Q: What does RPBE//r2SCAN+rVV10 give for the reaction Ni(acac)* + Cl* → Ni vacancy + NiCl(acac)(g) at a top Ni atom (originally bonded to 5 Cl) on NiCl$_{2}$(10$\bar{1}$4) facet (cell area 1.44 nm²) (remark: not checked against measurements)?
A: The ΔE$_{des}$ of the etch product is 0.54 eV.

Q: What does r2SCAN+rVV10 give for a gain peak (mostly the symmetric C-H stretch of CH3 bonded to N) in the infrared difference spectrum (after less before, reacting groups only, field normal to the surface, 20 cm-1 line width) of the step SiMe3(NMe2) → SiMe3* + NMe2* on pristine m-HfO$_{2}$($\bar{1}$11) surface (simulation cell of 1.3 nm²) (remark: not checked against measurements; the product may have lower forms)?
A: The gain in integrated IR intensity per cell, taken as that of one line of matching height is 13 km/mol.